Calculated properties

## aqueous conversion of [VO(C5H7O2)(H2O)3]⁺ (distorted octahedral, doublet, ligand bound by 2 carbonyl O) to [VO(C5H7O2)(H2O)2]⁺ (square pyramidal, doublet, ligand bound by 2 carbonyl O), balanced by liquid water; ligand, in any protonation state: acetylacetonate
r²SCAN-D4/SMD//B3LYP-D4 with no outer waters results
remark: not checked against measurements
standard Gibbs energy difference (products − reactants) at 25 °C: 5.6 kJ/mol

## the aqueous conversion of [MoO(C6H4O2)(C6H5O2)2] (distorted octahedral, singlet, ligand bound by 4 phenolic O and 1 phenolic OH, protonated at coordinated phenolic O and phenolic O) to [MoO(C6H4O2)(C6H5O2)(C6H6O2)(OH)] (octahedral, singlet, ligand bound by 3 phenolic O and 1 phenolic OH, protonated at coordinated phenolic O and phenolic O ×2), balanced by liquid water; ligand, in any protonation state: catecholate
r²SCAN-D4/SMD//B3LYP-D4 with no outer waters results
remark: not checked against measurements
standard Gibbs energy difference (products − reactants) at 25 °C: 30.3 kJ/mol

## the aqueous conversion of [Zr(C2O4)2(OH)(H2O)3]⁻ (dodecahedral, singlet, ligand bound by 4 carboxyl O) to [Zr(C2O4)2(OH)(H2O)]⁻ (octahedral, singlet, ligand bound by 4 carboxyl O), balanced by liquid water; ligand, in any protonation state: oxalate
r²SCAN-D4/SMD//B3LYP-D4 with no outer waters results
remark: not checked against measurements
standard Gibbs energy difference (products − reactants) at 25 °C: 6.8 kJ/mol

## aqueous conversion of [Cd(C2H8N2)(OH)(H2O)3]⁺ (octahedral, singlet, ligand bound by 2 amine N) to [Cd(C2H8N2)(OH)(H2O)2]⁺ (square pyramidal, singlet, ligand bound by 2 amine N), balanced by liquid water; ligand, in any protonation state: ethylenediamine
ωB97M-V/SMD//B3LYP-D4 with 12 explicit outer waters and a learned potential's vibrations results
remark: not checked against measurements; unsure by about 10 kJ/mol
standard Gibbs energy difference (products − reactants) at 25 °C: 5.0 kJ/mol

## aqueous conversion of [Mo(C6H4O2)(OH)2(H2O)2] (distorted octahedral, triplet, ligand bound by 2 phenolic O) to [MoO(C6H4O2)(H2O)2] (square pyramidal, singlet, ligand bound by 2 phenolic O), balanced by liquid water; ligand, in any protonation state: catecholate
ωB97M-V/SMD//B3LYP-D4 with no outer waters results
remark: not checked against measurements
standard Gibbs energy difference (products − reactants) at 25 °C: 8.8 kJ/mol

## the aqueous conversion of [Sn(HSO4)(SO4)(OH)(H2O)3] (octahedral, singlet, ligand bound by 2 sulfuryl O, protonated at sulfuryl O) to [Sn(HSO4)2(OH)2(H2O)2] (octahedral, singlet, ligand bound by 2 sulfuryl O, protonated at sulfuryl O ×2), balanced by liquid water; ligand, in any protonation state: sulfate
r²SCAN-D4/SMD//B3LYP-D4 with no outer waters results
remark: not checked against measurements
standard Gibbs energy difference (products − reactants) at 25 °C: 6.3 kJ/mol

## the aqueous conversion of [Fe(C9H6NO)(H2O)4]²⁺ (octahedral, sextet, ligand bound by 1 phenolic O and 1 ring N) to [Fe(C9H7NO)(OH)(H2O)4]²⁺ (octahedral, sextet, ligand bound by 1 phenolic O, protonated at ring N), balanced by liquid water; ligand, in any protonation state: 8-hydroxyquinolinate
ωB97M-V/SMD//B3LYP-D4 with no outer waters results
remark: not checked against measurements; a ligand is largely a radical, so the oxidation state is only formal
standard Gibbs energy difference (products − reactants) at 25 °C: 12.6 kJ/mol

## aqueous conversion of [Cu(NH3)2(H2O)4]³⁺ (octahedral, triplet) to [Cu(NH3)2(H2O)4]³⁺ (octahedral, singlet)
ωB97M-V/SMD//B3LYP-D4 with 12 explicit outer waters and a learned potential's vibrations results
remark: not checked against measurements; unsure by about 10 kJ/mol
standard Gibbs energy difference (products − reactants) at 25 °C: 11.0 kJ/mol

## aqueous conversion of [La(C2O4)(OH)(H2O)5] (distorted dodecahedral, singlet, ligand bound by 2 carboxyl O) to [La(C2O4)(OH)(H2O)4] (pentagonal bipyramidal, singlet, ligand bound by 2 carboxyl O), balanced by liquid water; ligand, in any protonation state: oxalate
r²SCAN-D4/SMD//B3LYP-D4 with no outer waters results
remark: not checked against measurements
standard Gibbs energy difference (products − reactants) at 25 °C: -1.5 kJ/mol

## the aqueous conversion of [CuBr2(H2O)3] (square pyramidal, doublet) to [CuBr2(H2O)4] (octahedral, doublet), balanced by liquid water
PBE0-D3(BJ)/SMD//B3LYP-D4 with no outer waters results
remark: not checked against measurements
standard Gibbs energy difference (products − reactants) at 25 °C: 13.6 kJ/mol

## the aqueous conversion of [Pb(HPO4)(H2O)4] (roughly square pyramidal, singlet, ligand bound by 1 phosphoryl O, protonated at phosphoryl O) to [Pb(HPO4)(H2O)2] (trigonal pyramidal, singlet, ligand bound by 1 phosphoryl O, protonated at phosphoryl O), balanced by liquid water; ligand, in any protonation state: phosphate
r²SCAN-D4/SMD//B3LYP-D4 with no outer waters results
remark: not checked against measurements
standard Gibbs energy difference (products − reactants) at 25 °C: -12.2 kJ/mol

## the aqueous conversion of [CeF3(OH)(H2O)2]⁻ (roughly octahedral, doublet) to [CeF3(OH)]⁻ (tetrahedral, doublet), balanced by liquid water
PBE0-D3(BJ)/SMD//B3LYP-D4 with no outer waters results
remark: not checked against measurements
standard Gibbs energy difference (products − reactants) at 25 °C: -9.4 kJ/mol

## aqueous conversion of [TiO(C2H4O2)2(H2O)3]²⁺ (distorted octahedral, singlet, ligand bound by 2 carboxyl O, protonated at carboxyl O ×2) to [Ti(C2H3O2)(C2H4O2)(OH)(H2O)3]²⁺ (octahedral, singlet, ligand bound by 2 carboxyl O, protonated at carboxyl O), balanced by liquid water; ligand, in any protonation state: acetate
PBE0-D3(BJ)/SMD//B3LYP-D4 with no outer waters results
remark: not checked against measurements
standard Gibbs energy difference (products − reactants) at 25 °C: 8.9 kJ/mol

## aqueous conversion of [Ce(C3H5O3)(H2O)7]²⁺ (tricapped trigonal prismatic, doublet, ligand bound by 1 alcohol OH and 1 carboxyl O, protonated at coordinated alcohol O) to [Ce(C3H5O3)(H2O)8]²⁺ (capped square antiprismatic, doublet, ligand bound by 1 carboxyl O, protonated at alcohol O), balanced by liquid water; ligand, in any protonation state: L-lactate
r²SCAN-D4/SMD//B3LYP-D4 with no outer waters results
remark: not checked against measurements; Ce's f orbital was held fixed, which can move it by several kJ/mol
standard Gibbs energy difference (products − reactants) at 25 °C: 4.5 kJ/mol

## aqueous conversion of [Bi(CH3N5)2(OH)2(H2O)]⁺ (roughly square pyramidal, singlet, ligand bound by 2 ring N, protonated at ring N ×2) to [Bi(CH2N5)(CH3N5)(OH)(H2O)3]⁺ (octahedral, singlet, ligand bound by 2 ring N, protonated at ring N), balanced by liquid water; ligand, in any protonation state: 5-aminotetrazolate
LC-ωPBE-D3(BJ)/SMD//B3LYP-D4 with no outer waters results
remark: not checked against measurements
standard Gibbs energy difference (products − reactants) at 25 °C: 17.1 kJ/mol

## aqueous conversion of [Ti(HPO4)2(OH)2(H2O)]²⁻ (distorted octahedral, singlet, ligand bound by 3 phosphoryl O, protonated at phosphoryl O ×2) to [Ti(HPO4)2(OH)2]²⁻ (trigonal bipyramidal, singlet, ligand bound by 3 phosphoryl O, protonated at phosphoryl O ×2), balanced by liquid water; ligand, in any protonation state: phosphate
ωB97M-V/SMD//B3LYP-D4 with no outer waters results
remark: not checked against measurements
standard Gibbs energy difference (products − reactants) at 25 °C: -1.4 kJ/mol